First-principles data

LuGeO3 (#92) by r²SCAN → total magnetic moment per atom 0.00 Bohr magnetons per atom